Simulation summary

AgGaO8SSe (space group Cm, #8) was studied in HSE06, where its calculated band-gap energy equals 3.9 eV.